First-principles data

Na2La2SeS3 (Cm) by PBEsol+D3(BJ) → energy of mixing from NaLaSe2 and NaLaS2 in the R-3m structure 2.837 meV/atom